Relaxed structures from a DFT study of an O vacancy holding one H in amorphous Sn-Zn oxide (Sn:Zn = 2:1)

They can include metastable forms and reference structures, such as a clean host or a free molecule. Learned potentials proposed many of the starting structures, and made any amorphous part.

A periodic cell (HO94Sn38Zn19, net moment 1 μB), relaxed in HSE06:
152
Lattice="12.3773 0 0 0 12.3773 0 0 0 12.3773" pbc="T T T"
Sn 8.909 0.099 0.176
Sn 7.481 9.548 0.245
O 5.496 9.536 0.649
Sn 1.126 2.109 0.681
O 1.331 0.102 0.752
O 0.52 4.054 0.773
O 3.085 4.915 0.782
O 9.004 2.072 0.868
O 8.303 4.586 0.851
O 10.745 5.636 0.911
Zn 12.195 6.933 0.944
O 10.524 8.265 0.962
Sn 1.161 10.471 1.016
Sn 10.569 3.589 1.066
Sn 9.042 6.595 1.138
O 1.055 8.496 1.234
O 7.411 11.545 1.262
O 3.898 0.182 1.52
O 5.272 3.429 1.452
O 10.148 11.646 1.511
O 11.693 1.894 1.603
O 3.489 7.438 1.615
Sn 4.842 5.796 1.851
O 8.32 9.238 2.019
Zn 4.129 2.052 2.116
Zn 7.173 3.776 2.241
O 2.237 2.534 2.288
O 6.026 7.413 2.294
Zn 4.813 8.921 2.349
Sn 1.891 4.496 2.405
Sn 10.339 9.562 2.529
O 1.044 6.304 2.644
O 2.499 10.185 2.559
O 12.119 10.61 2.574
Sn 11.477 0.232 2.665
O 10.352 3.912 3.049
Sn 2.074 8.103 2.97
O 8.743 6.555 3.088
Sn 7.361 10.739 3.178
O 6.267 5.128 3.268
O 5.34 10.587 3.283
Sn 3.704 11.681 3.315
O 3.634 5 3.386
O 7.791 2.546 3.612
O 4.619 1.116 3.79
O 10.944 8.179 3.815
O 0.611 0.485 3.907
O 10.053 0.845 3.87
Sn 6.907 6.896 3.974
O 9.292 10.447 4.043
O 0.909 4.052 4.122
O 3.755 8.308 4.09
Zn 10.112 5.676 4.191
O 7.093 8.963 4.342
Sn 6.327 1.651 4.546
Sn 9.732 2.693 4.528
O 7.213 12.198 4.587
Zn 0.913 5.868 4.831
O 1.276 7.907 4.847
O 2.75 11.443 5.072
Sn 4.194 4.631 5.348
Zn 9.634 11.916 5.323
O 5.85 3.477 5.423
O 9.249 4.396 5.464
O 5.285 6.44 5.469
O 3.223 2.841 5.647
O 11.494 6.09 5.556
Sn 11.732 8.141 5.635
Sn 0.747 11.84 5.593
Sn 1.153 2.915 5.679
O 2.64 5.845 5.794
O 7.803 6.873 5.813
O 11.441 2.75 5.866
Sn 3.405 7.648 5.887
Sn 8.32 8.991 5.865
H 9.024 1.803 6.021
Zn 7.5 4.331 6.029
O 12.351 10.016 6.075
O 11.25 12.339 6.311
O 1.296 1.183 6.536
O 6.028 1.196 6.462
O 8.445 10.887 6.529
O 9.982 8.42 6.636
Sn 6.662 11.727 6.819
Zn 3.434 10.979 6.884
Zn 11.321 4.766 7.134
O 6.662 8.85 7.093
O 2.852 9.122 7.087
O 0.954 4.22 7.178
Sn 4.386 2.226 7.399
Sn 6.307 6.771 7.355
Sn 10.814 1.534 7.48
O 4.177 4.317 7.529
O 1.479 11.345 7.609
O 3.75 0.312 7.748
O 6.945 4.959 7.723
O 4.381 7.179 7.705
O 12.257 7.946 7.691
O 9.258 0.564 8.218
Sn 0.352 9.816 8.164
O 10.572 3.307 8.438
Sn 1.873 0.752 8.483
Sn 2.393 4.527 8.636
Zn 10.096 7.957 8.583
O 2.716 2.512 8.672
O 10.795 6.003 8.704
O 5.73 2.117 8.837
O 2.039 6.538 8.812
O 7.036 11.504 8.842
O 12.265 1.165 8.899
Sn 3.235 8.249 8.992
Sn 6.777 9.378 9.023
O 8.824 9.486 8.997
Zn 6.481 3.803 9.194
O 4.677 9.732 9.154
O 11.4 10.898 9.234
O 6.768 7.335 9.287
Sn 9.321 11.391 9.414
Zn 9.693 4.728 9.604
Sn 0.181 6.808 9.644
O 1.474 9.016 9.584
O 0.615 4.627 9.875
Zn 6.152 0.684 10.09
Zn 11.787 3.056 10.072
O 11.128 8.071 10.246
O 7.931 4.647 10.319
O 1.845 12.309 10.323
O 3.307 4.583 10.481
Sn 12.189 12.284 10.704
O 10.211 0.205 10.887
O 3.803 8.07 10.933
O 6.585 9.782 10.891
Zn 6.808 6.354 11.03
O 4.786 11.982 11.024
O 7.762 1.082 11.172
O 6.094 3.077 11.183
Sn 4.596 9.926 11.276
O 0.129 1.8 11.376
O 10.172 3.555 11.385
Zn 1.616 4.885 11.596
O 0.911 6.718 11.601
Zn 10.747 9.342 11.609
O 9.018 10.498 11.605
Sn 8.08 3.103 11.695
Sn 4.454 3.845 11.949
O 12.192 10.651 11.911
Sn 3.16 0.128 12.002
O 3.048 2.156 12.058
O 2.83 10.482 12.142
O 7.949 7.532 12.179
O 5.478 5.639 12.288
Zn 2.542 7.58 12.274

A periodic cell (HO94Sn38Zn19, charge -1), relaxed in r2SCAN:
152
Lattice="12.3773 0 0 0 12.3773 0 0 0 12.3773" pbc="T T T"
Sn 8.887 0.001 0.149
Sn 7.442 9.485 0.32
Sn 1.113 2.094 0.673
O 0.515 4.046 0.734
O 5.447 9.529 0.693
O 1.337 0.096 0.8
O 9.064 2.008 0.829
O 8.323 4.539 0.848
O 3.072 4.94 0.758
O 10.765 5.615 0.836
Zn 12.187 6.935 0.931
Sn 10.572 3.563 1.039
O 10.52 8.236 0.996
Sn 1.134 10.468 1.003
Sn 9.062 6.563 1.131
O 1.042 8.493 1.211
O 7.364 11.538 1.299
O 5.258 3.444 1.449
O 3.918 0.204 1.505
O 3.479 7.453 1.617
O 10.135 11.62 1.566
O 11.716 1.908 1.667
Sn 4.841 5.829 1.848
Zn 4.145 2.065 2.133
O 8.297 9.21 2.111
Zn 7.143 3.79 2.219
O 2.25 2.543 2.28
O 6.033 7.455 2.3
Sn 1.878 4.511 2.381
Zn 4.787 8.942 2.404
O 1.01 6.317 2.614
Sn 10.32 9.556 2.559
O 2.49 10.19 2.553
O 12.131 10.585 2.625
Sn 11.487 0.222 2.697
O 10.358 3.948 3.022
Sn 2.051 8.11 2.972
O 8.747 6.533 3.081
Sn 7.334 10.744 3.204
O 6.258 5.145 3.259
O 5.311 10.609 3.319
Sn 3.678 11.715 3.315
O 3.618 5.033 3.38
O 7.786 2.554 3.546
O 4.64 1.135 3.794
O 10.918 8.132 3.833
O 0.647 0.52 3.923
O 10.041 0.836 3.876
Sn 6.923 6.918 3.985
O 0.891 4.084 4.096
O 3.751 8.314 4.089
Zn 10.134 5.713 4.187
O 9.292 10.394 4.161
O 7.029 8.99 4.409
Sn 9.713 2.714 4.482
Sn 6.367 1.656 4.572
O 7.281 12.215 4.576
Zn 0.942 5.861 4.876
O 1.273 7.89 4.853
O 2.752 11.452 5.087
Sn 4.222 4.637 5.333
O 5.896 3.507 5.417
Zn 9.495 12.002 5.369
O 9.283 4.429 5.451
O 5.312 6.461 5.471
O 3.236 2.842 5.609
Sn 1.171 2.905 5.626
O 11.508 6.079 5.572
Sn 0.753 11.838 5.609
Sn 11.733 8.13 5.651
O 11.453 2.765 5.794
O 2.666 5.85 5.82
O 7.865 6.865 5.796
H 8.947 1.854 5.933
Sn 3.446 7.659 5.905
Sn 8.375 9.06 5.854
Zn 7.542 4.357 6.02
O 12.367 10.004 6.065
O 11.222 12.329 6.295
O 6.026 1.181 6.466
O 1.257 1.204 6.563
O 8.381 10.942 6.635
O 10.009 8.452 6.691
Sn 6.35 11.542 6.737
Zn 3.597 10.972 6.842
O 0.961 4.222 7.139
Zn 11.326 4.798 7.129
O 6.759 8.796 7.148
O 2.846 9.129 7.106
Sn 10.895 1.593 7.421
Sn 4.433 2.216 7.394
Sn 6.372 6.769 7.372
O 4.217 4.314 7.512
O 1.522 11.348 7.596
O 6.998 4.944 7.735
O 4.427 7.179 7.722
O 12.303 7.92 7.693
O 3.755 0.326 7.777
O 9.259 0.765 8.136
Sn 0.41 9.804 8.141
O 10.621 3.362 8.399
Sn 1.894 0.752 8.495
Sn 2.406 4.527 8.605
Zn 10.087 7.967 8.623
O 2.735 2.525 8.681
O 10.784 6.029 8.709
O 2.059 6.536 8.798
O 12.272 1.196 8.904
O 5.746 2.112 8.869
O 7.069 11.505 8.853
Sn 3.257 8.238 9.005
Sn 6.809 9.377 9.07
O 8.858 9.483 9.077
O 11.396 10.908 9.115
Sn 9.268 11.452 9.094
Zn 6.502 3.794 9.199
O 4.693 9.727 9.172
O 6.795 7.317 9.335
Zn 9.709 4.732 9.61
Sn 0.191 6.828 9.642
O 1.479 8.999 9.617
O 0.623 4.612 9.861
Zn 6.172 0.616 10.036
Zn 11.8 3.048 10.066
O 7.947 4.641 10.322
O 11.131 8.081 10.274
O 1.805 12.299 10.335
O 3.322 4.618 10.461
Sn 12.11 12.253 10.645
O 10.102 0.08 10.772
O 6.585 9.784 10.941
Zn 6.814 6.315 11.028
O 3.816 8.043 10.953
O 4.775 11.978 11.007
O 7.704 1.047 11.202
O 6.096 3.101 11.182
O 10.179 3.538 11.335
Sn 4.59 9.92 11.294
O 0.021 1.752 11.412
Zn 1.621 4.879 11.573
O 0.917 6.71 11.599
Zn 10.673 9.342 11.616
Sn 8.085 3.052 11.684
O 9.012 10.384 11.808
Sn 4.447 3.854 11.937
O 12.146 10.652 11.902
Sn 3.148 0.128 11.991
O 3.007 2.166 12.015
O 2.809 10.476 12.136
O 7.924 7.494 12.2
O 5.483 5.654 12.29
Zn 2.538 7.567 12.277

A periodic cell (HO94Sn38Zn19, charge -1), relaxed in HSE06:
152
Lattice="12.3773 0 0 0 12.3773 0 0 0 12.3773" pbc="T T T"
Sn 8.875 0.006 0.151
Sn 7.442 9.488 0.32
Sn 1.113 2.089 0.672
O 0.542 4.038 0.745
O 5.454 9.534 0.678
O 1.337 0.092 0.78
O 9.045 2.01 0.829
O 3.098 4.926 0.78
O 8.334 4.535 0.855
O 10.764 5.602 0.876
Zn 12.192 6.926 0.939
O 10.511 8.231 1.005
Sn 1.135 10.471 1.005
Sn 10.549 3.554 1.058
Sn 9.071 6.557 1.147
O 1.043 8.498 1.222
O 7.367 11.537 1.301
O 5.269 3.404 1.442
O 3.898 0.178 1.507
O 11.707 1.901 1.643
O 3.473 7.452 1.62
O 10.119 11.638 1.554
Sn 4.835 5.84 1.854
Zn 4.131 2.042 2.119
O 8.291 9.226 2.103
Zn 7.137 3.775 2.224
O 2.239 2.532 2.276
O 6.011 7.46 2.317
Sn 1.895 4.494 2.388
Zn 4.778 8.949 2.388
O 1.039 6.303 2.618
Sn 10.307 9.563 2.553
O 2.483 10.188 2.553
O 12.102 10.591 2.577
Sn 11.466 0.224 2.682
O 10.347 3.919 3.035
Sn 2.051 8.112 2.97
O 8.741 6.541 3.086
O 6.263 5.162 3.231
Sn 7.334 10.752 3.203
O 5.314 10.605 3.31
Sn 3.683 11.702 3.31
O 3.632 5.015 3.381
O 7.772 2.553 3.581
O 4.636 1.12 3.785
O 10.907 8.169 3.837
O 0.619 0.472 3.9
O 10.046 0.845 3.875
Sn 6.914 6.921 3.981
O 0.922 4.074 4.112
O 3.732 8.315 4.093
O 9.276 10.419 4.13
Zn 10.108 5.694 4.209
O 7.045 8.987 4.399
Sn 9.704 2.703 4.501
Sn 6.339 1.658 4.575
O 7.242 12.218 4.57
Zn 0.928 5.879 4.836
O 1.249 7.904 4.829
O 2.745 11.466 5.067
Sn 4.203 4.638 5.343
O 5.87 3.517 5.392
Zn 9.512 11.997 5.369
O 9.26 4.409 5.456
O 5.297 6.457 5.471
O 3.23 2.848 5.63
O 11.504 6.096 5.568
Sn 11.727 8.146 5.64
Sn 0.75 11.846 5.6
Sn 1.174 2.931 5.663
O 11.457 2.77 5.815
O 2.659 5.865 5.796
O 7.831 6.863 5.793
Sn 3.46 7.651 5.899
Sn 8.357 9.064 5.854
H 8.966 1.833 5.951
Zn 7.513 4.36 6.018
O 12.369 10.014 6.062
O 11.234 12.341 6.289
O 1.255 1.208 6.549
O 6.016 1.202 6.468
O 8.362 10.94 6.603
O 9.991 8.445 6.66
Sn 6.362 11.562 6.732
Zn 3.594 10.983 6.815
O 2.875 9.123 7.088
O 0.974 4.24 7.16
Zn 11.354 4.81 7.151
O 6.763 8.795 7.152
Sn 10.907 1.589 7.426
Sn 4.415 2.221 7.404
Sn 6.365 6.777 7.374
O 4.189 4.311 7.518
O 1.519 11.351 7.578
O 6.964 4.952 7.73
O 4.427 7.18 7.718
O 12.278 7.947 7.69
O 3.739 0.339 7.762
O 9.289 0.739 8.136
Sn 0.408 9.818 8.13
O 10.639 3.349 8.414
Sn 1.889 0.746 8.484
Sn 2.408 4.525 8.635
Zn 10.126 7.984 8.605
O 2.712 2.523 8.669
O 10.819 6.028 8.731
O 2.063 6.538 8.814
O 12.28 1.183 8.898
O 5.723 2.116 8.874
O 7.097 11.501 8.863
Sn 3.265 8.249 8.989
Sn 6.825 9.384 9.064
O 8.873 9.501 9.06
O 11.411 10.913 9.119
Sn 9.28 11.457 9.128
Zn 6.505 3.792 9.202
O 4.71 9.719 9.173
O 6.803 7.325 9.325
Zn 9.732 4.722 9.618
Sn 0.207 6.837 9.65
O 1.492 9.005 9.577
O 0.64 4.616 9.872
Zn 6.176 0.618 10.039
Zn 11.818 3.044 10.075
O 7.966 4.628 10.321
O 11.154 8.088 10.272
O 1.809 12.302 10.323
O 3.331 4.587 10.482
Sn 12.125 12.248 10.646
O 10.114 0.06 10.785
O 3.803 8.064 10.938
O 6.586 9.737 10.937
Zn 6.826 6.326 11.037
O 4.771 11.968 11.013
O 7.721 1.06 11.198
O 6.111 3.12 11.188
Sn 4.597 9.919 11.284
O 0.041 1.738 11.405
O 10.185 3.532 11.366
Zn 1.634 4.881 11.59
O 0.922 6.712 11.6
Zn 10.678 9.345 11.623
Sn 8.093 3.06 11.688
O 8.999 10.39 11.807
O 12.16 10.655 11.898
Sn 3.143 0.117 11.99
O 3.017 2.147 12.035
Sn 4.464 3.849 11.958
O 2.812 10.471 12.133
O 7.931 7.488 12.232
O 5.487 5.647 12.309
Zn 2.534 7.598 12.276

A periodic cell (HO94Sn38Zn19, charge +1), relaxed in r2SCAN:
152
Lattice="12.3773 0 0 0 12.3773 0 0 0 12.3773" pbc="T T T"
Sn 7.512 9.522 0.141
Sn 8.904 0.174 0.291
O 2.969 4.879 0.729
O 5.537 9.335 0.653
Sn 1.119 2.138 0.751
O 0.424 4.077 0.766
O 1.236 0.122 0.876
O 8.024 4.641 0.902
O 10.619 5.647 0.888
Zn 12.118 6.928 0.925
O 9.044 2.18 0.96
Sn 10.632 3.607 1.031
O 10.513 8.257 0.956
Sn 8.882 6.58 1.131
Sn 1.142 10.482 1.105
O 7.384 11.451 1.115
O 1 8.514 1.246
O 5.259 3.596 1.473
O 3.834 0.245 1.557
O 3.421 7.447 1.57
O 10.137 11.663 1.611
Sn 4.654 5.766 1.652
O 11.717 1.979 1.797
O 8.31 9.163 1.962
Zn 4.153 2.131 2.169
O 2.238 2.598 2.349
Sn 1.819 4.558 2.449
O 6.002 7.055 2.354
Zn 4.831 8.761 2.375
Zn 7.112 3.866 2.465
O 0.938 6.329 2.523
Sn 10.34 9.507 2.559
O 2.426 10.193 2.663
O 12.112 10.632 2.748
Sn 11.531 0.245 2.751
Sn 1.99 8.056 3.016
O 10.304 4.098 3.056
O 8.726 6.551 3.101
Sn 7.284 10.602 3.066
O 5.269 10.517 3.203
O 3.662 5.01 3.368
Sn 3.684 11.682 3.357
O 4.66 1.098 3.738
O 11.055 8.002 3.726
O 7.781 2.555 3.782
O 10.065 0.857 3.93
Zn 10.455 5.975 3.859
O 6.586 4.887 4.044
O 0.622 0.697 4.098
O 0.778 4.134 4.115
Sn 6.931 6.851 4.115
O 3.718 8.247 4.059
O 9.303 10.232 4.136
O 7.54 12.217 4.097
O 7.008 8.909 4.304
Sn 9.748 2.742 4.375
Sn 6.384 1.331 4.635
O 1.247 7.75 4.915
O 2.741 11.507 5.165
Zn 9.491 11.867 5.225
Sn 4.207 4.531 5.345
Zn 0.909 5.702 5.291
Sn 1.046 2.703 5.442
O 3.074 2.76 5.549
O 5.257 6.467 5.524
O 11.374 6.038 5.608
O 11.324 2.649 5.748
O 5.634 3.023 5.676
Sn 11.684 8.112 5.655
Sn 0.739 11.799 5.689
Zn 7.184 4.258 5.824
O 9.058 3.927 5.888
O 2.718 5.783 5.879
O 7.852 6.994 5.938
Sn 3.464 7.616 5.908
Sn 8.207 9.171 5.912
O 0.022 9.954 6.09
O 5.622 0.446 6.293
O 11.154 12.213 6.315
O 8.248 11.088 6.514
O 9.954 8.576 6.612
O 1.032 1.206 6.726
H 9.365 3.664 6.78
O 0.899 4.166 6.997
O 6.48 8.933 7.043
Zn 3.473 10.972 6.978
O 2.882 9.118 7.08
Sn 4.401 2.041 7.233
Zn 11.386 4.798 7.259
Sn 7.463 0.473 7.361
Sn 6.334 6.807 7.392
Sn 10.979 1.453 7.477
O 4.186 4.172 7.502
O 6.901 4.926 7.624
O 12.21 7.9 7.688
O 1.411 11.331 7.711
O 4.368 7.105 7.791
O 3.673 0.256 7.916
Sn 0.26 9.79 8.222
O 10.494 3.282 8.313
O 9.353 0.58 8.363
O 6.087 1.892 8.504
Sn 2.35 4.481 8.517
Zn 9.961 7.95 8.529
Sn 1.841 0.752 8.604
O 2.749 2.489 8.691
O 10.669 6.006 8.704
O 1.972 6.498 8.739
O 8.737 9.494 8.893
Sn 6.677 9.551 8.919
Sn 3.2 8.223 8.991
O 7.16 11.67 9.041
O 12.226 1.204 9.064
Zn 6.43 3.75 9.057
O 4.582 9.799 9.175
O 6.783 7.438 9.271
O 11.365 10.93 9.333
Zn 9.601 4.74 9.631
Sn 0.123 6.822 9.604
O 1.409 8.944 9.611
Sn 9.298 11.307 9.592
O 0.497 4.598 9.786
Zn 11.688 3.046 10.102
O 11.073 8.128 10.158
Zn 6.098 0.765 10.255
O 7.805 4.629 10.298
O 3.154 4.601 10.421
O 1.782 12.32 10.457
O 6.549 9.844 10.842
Sn 12.128 12.303 10.844
Zn 6.702 6.397 10.921
O 3.743 8.061 10.949
O 10.149 0.269 11.005
O 5.905 2.965 10.97
O 4.766 11.993 11.087
Sn 4.578 9.899 11.322
O 7.69 1.181 11.35
O 10.076 3.611 11.352
O 0.002 1.845 11.516
Zn 1.495 4.883 11.524
O 0.81 6.716 11.582
Zn 10.792 9.279 11.622
O 9.095 10.437 11.557
Sn 7.966 3.18 11.764
Sn 4.34 3.829 11.818
O 12.158 10.639 12.007
Sn 3.131 0.122 12.06
O 2.992 2.169 12.072
O 5.35 5.633 12.103
O 7.905 7.508 12.084
Zn 2.403 7.661 12.246
O 2.823 10.472 12.232

A periodic cell (HO94Sn38Zn19, charge +1), relaxed in HSE06:
152
Lattice="12.3773 0 0 0 12.3773 0 0 0 12.3773" pbc="T T T"
Sn 7.512 9.532 0.135
Sn 8.892 0.188 0.275
O 5.544 9.328 0.626
O 1.251 0.102 0.818
Sn 1.11 2.11 0.756
O 0.423 4.046 0.795
O 2.968 4.86 0.756
O 8.023 4.644 0.895
O 10.626 5.619 0.926
Zn 12.13 6.91 0.939
O 9.026 2.186 0.955
Sn 10.632 3.582 1.05
O 10.496 8.228 0.96
Sn 8.898 6.559 1.116
Sn 1.137 10.469 1.089
O 7.383 11.458 1.098
O 1.012 8.498 1.245
O 5.248 3.601 1.498
O 3.813 0.225 1.555
O 3.423 7.434 1.577
O 10.092 11.684 1.594
Sn 4.641 5.752 1.678
O 11.695 1.931 1.762
O 8.3 9.193 1.953
Zn 4.138 2.111 2.169
O 2.221 2.576 2.345
O 5.973 7.04 2.381
Zn 4.842 8.751 2.353
Zn 7.126 3.863 2.477
Sn 1.829 4.525 2.462
O 0.974 6.307 2.559
Sn 10.314 9.469 2.558
O 2.412 10.188 2.648
Sn 11.473 0.208 2.735
O 12.055 10.584 2.65
Sn 2.002 8.069 3.004
O 10.289 4.063 3.074
O 8.72 6.58 3.073
Sn 7.286 10.622 3.056
O 5.273 10.508 3.175
Sn 3.686 11.665 3.34
O 3.663 4.981 3.386
O 4.666 1.073 3.725
O 11.016 7.999 3.745
O 7.769 2.544 3.816
O 10.051 0.863 3.94
Zn 10.414 5.97 3.876
O 0.584 0.537 4.007
O 6.658 4.908 4.045
O 0.795 4.116 4.138
Sn 6.938 6.859 4.112
O 3.708 8.249 4.064
O 9.3 10.25 4.108
O 7.497 12.217 4.106
O 7.024 8.915 4.295
Sn 9.737 2.726 4.403
Sn 6.362 1.338 4.652
O 1.211 7.809 4.874
Zn 0.9 5.797 5.141
O 2.736 11.499 5.129
Zn 9.498 11.861 5.239
Sn 4.171 4.549 5.384
O 5.247 6.446 5.526
Sn 1.055 2.817 5.579
O 3.067 2.788 5.576
O 11.383 6.057 5.604
O 5.604 3.058 5.668
Sn 11.667 8.136 5.654
Sn 0.729 11.806 5.658
O 11.332 2.641 5.771
Zn 7.182 4.26 5.83
O 2.682 5.823 5.847
O 9.069 3.924 5.901
O 7.824 7.008 5.936
Sn 3.485 7.621 5.904
Sn 8.192 9.177 5.909
O 0 9.973 6.087
O 5.605 0.496 6.308
O 11.162 12.238 6.319
O 8.243 11.075 6.506
O 9.931 8.563 6.592
O 1.067 1.198 6.673
H 9.372 3.649 6.786
Zn 3.468 11 6.928
O 0.899 4.202 7.072
O 6.492 8.931 7.057
O 2.913 9.122 7.063
Sn 4.403 2.058 7.247
Sn 7.504 0.502 7.335
Zn 11.388 4.835 7.266
Sn 6.33 6.815 7.398
Sn 10.964 1.449 7.493
O 4.147 4.195 7.512
O 6.88 4.941 7.625
O 12.193 7.929 7.686
O 1.407 11.339 7.677
O 4.369 7.119 7.778
O 3.659 0.271 7.899
Sn 0.269 9.808 8.205
O 10.504 3.28 8.32
O 9.388 0.556 8.394
O 6.039 1.921 8.536
Zn 9.997 7.967 8.528
Sn 1.84 0.747 8.58
Sn 2.355 4.485 8.573
O 2.723 2.491 8.663
O 10.705 6.009 8.733
O 1.985 6.503 8.773
O 8.749 9.502 8.899
Sn 6.695 9.56 8.922
O 12.242 1.202 9.038
Sn 3.214 8.242 8.977
O 7.184 11.679 9.018
Zn 6.458 3.749 9.069
O 4.606 9.792 9.178
O 6.768 7.445 9.273
O 11.382 10.926 9.327
Zn 9.63 4.726 9.645
Sn 0.143 6.834 9.616
O 1.424 8.956 9.569
Sn 9.312 11.303 9.597
O 0.519 4.602 9.814
Zn 11.715 3.041 10.103
Zn 6.114 0.743 10.239
O 11.1 8.124 10.169
O 7.827 4.62 10.302
O 1.787 12.323 10.43
O 3.169 4.564 10.455
O 6.557 9.86 10.836
Sn 12.146 12.294 10.835
Zn 6.689 6.411 10.942
O 3.739 8.081 10.93
O 10.17 0.237 11.019
O 5.935 2.987 11.037
O 4.759 11.99 11.089
O 7.714 1.193 11.329
Sn 4.585 9.905 11.309
O 10.09 3.604 11.38
O 0.032 1.828 11.498
O 9.091 10.425 11.547
Zn 1.502 4.876 11.553
O 0.821 6.711 11.588
Zn 10.791 9.279 11.63
Sn 7.974 3.187 11.767
Sn 4.354 3.819 11.856
O 12.173 10.632 11.986
Sn 3.123 0.111 12.054
O 3.003 2.155 12.097
O 5.332 5.634 12.132
O 7.902 7.509 12.109
Zn 2.42 7.663 12.242
O 2.828 10.465 12.221

A periodic cell (HO94Sn38Zn19, charge +1), relaxed in r2SCAN:
152
Lattice="12.3773 0 0 0 12.3773 0 0 0 12.3773" pbc="T T T"
Sn 7.535 9.516 0.133
Sn 8.85 0.307 0.365
Sn 1.102 2.131 0.711
O 10.683 5.622 0.75
O 5.561 9.372 0.696
O 1.262 0.112 0.816
O 0.432 4.068 0.809
O 8.04 4.74 0.751
O 2.957 4.863 0.771
Sn 10.604 3.585 1.015
Sn 9.011 6.609 1.048
Zn 12.16 6.891 0.964
O 10.518 8.232 0.956
O 7.365 11.462 1.015
O 8.832 2.254 1.092
Sn 1.122 10.471 1.1
O 0.994 8.499 1.252
O 5.249 3.533 1.456
O 3.431 7.527 1.515
O 3.864 0.198 1.578
Sn 4.579 5.848 1.6
O 10.048 11.712 1.649
O 11.666 1.901 1.683
O 8.315 9.229 1.961
Zn 4.114 2.091 2.145
Zn 7.025 4.05 2.204
O 2.201 2.56 2.344
O 5.997 7.007 2.362
Zn 4.914 8.794 2.423
Sn 1.809 4.512 2.491
Sn 10.304 9.519 2.547
O 1.007 6.317 2.562
Sn 11.493 0.227 2.746
O 2.408 10.18 2.677
O 12.062 10.607 2.653
O 10.384 4.106 2.962
O 8.79 6.602 3.019
Sn 2.039 8.068 2.998
Sn 7.296 10.717 3.034
O 5.29 10.572 3.287
O 3.713 4.984 3.35
Sn 3.641 11.672 3.389
O 7.447 0.193 3.678
O 4.461 1.163 3.837
O 11.029 8.105 3.763
O 0.651 0.505 3.991
O 10.129 0.998 3.975
O 6.86 4.75 3.951
Sn 7.027 6.813 4.049
O 3.812 8.185 4.03
Zn 10.248 5.93 4.129
O 9.244 10.405 4.078
O 0.852 4.115 4.227
O 7.05 8.908 4.236
Sn 10.091 2.908 4.485
Sn 6.23 1.349 4.658
O 1.362 7.806 4.924
O 8.114 2.365 5.093
O 2.783 11.438 5.21
Sn 4.351 4.556 5.273
Zn 1.027 5.774 5.329
Zn 9.59 11.947 5.255
O 9.549 4.532 5.535
O 5.407 6.364 5.47
O 11.552 6.171 5.587
Sn 11.749 8.191 5.638
Sn 1.177 2.875 5.72
O 3.197 2.897 5.734
O 5.713 3.097 5.701
Sn 0.783 11.82 5.684
Zn 7.599 4.274 5.771
Sn 8.221 9.229 5.849
O 11.479 2.687 5.947
O 2.861 5.758 5.915
O 7.94 7.011 5.864
Sn 3.515 7.64 5.894
H 8.279 1.876 5.963
O 0.046 10.006 6.126
O 5.655 0.475 6.337
O 8.115 11.215 6.306
O 11.19 12.293 6.355
O 9.983 8.682 6.544
O 1.266 1.174 6.652
Zn 11.06 4.796 7.011
O 6.534 8.906 7
O 0.943 4.31 7.124
O 2.904 9.108 7.08
Zn 3.479 10.978 7.057
Sn 4.429 2.071 7.321
Sn 6.441 6.77 7.327
Sn 7.414 0.402 7.516
Sn 10.867 1.459 7.591
O 7.266 4.913 7.597
O 4.463 7.132 7.723
O 12.233 7.927 7.703
O 1.441 11.339 7.73
O 4.443 4.184 7.819
O 3.722 0.272 7.996
Sn 0.296 9.801 8.28
O 9.314 0.466 8.447
O 10.372 3.268 8.393
Zn 9.954 7.962 8.447
O 6.131 1.872 8.541
O 10.494 6.023 8.518
Sn 1.851 0.753 8.617
O 2.724 2.522 8.648
Sn 2.422 4.531 8.593
Zn 9.034 4.802 8.844
O 2.004 6.525 8.769
O 8.736 9.505 8.788
Sn 6.678 9.489 8.901
O 12.239 1.194 9.02
Zn 6.187 3.842 8.989
Sn 3.232 8.219 8.976
O 4.605 9.793 9.15
O 7.115 11.581 9.113
O 6.833 7.372 9.22
O 11.376 10.935 9.368
Sn 0.047 6.723 9.55
O 1.507 9.03 9.637
Sn 9.311 11.224 9.695
O 0.424 4.668 9.826
Zn 11.501 3.204 10.115
O 11.077 8.093 10.099
O 7.68 4.629 10.213
Zn 6.054 0.826 10.341
O 3.078 4.575 10.512
O 1.789 12.328 10.465
O 6.54 9.68 10.834
Zn 6.725 6.383 10.933
O 3.792 8.033 10.937
Sn 12.127 12.34 10.857
O 5.845 2.926 10.964
O 10.139 0.226 11.104
O 4.78 11.96 11.116
O 7.724 1.221 11.294
Sn 4.596 9.872 11.336
O 0.041 1.912 11.426
O 10.033 3.466 11.442
O 9.143 10.276 11.517
Zn 1.429 4.918 11.582
O 0.791 6.759 11.559
Zn 10.866 9.213 11.603
Sn 7.976 3.223 11.665
Sn 4.32 3.796 11.857
O 12.163 10.636 11.992
Sn 3.132 0.082 12.079
O 3.015 2.133 12.104
O 5.334 5.611 12.101
O 7.891 7.508 12.095
Zn 2.354 7.751 12.171
O 2.828 10.425 12.243
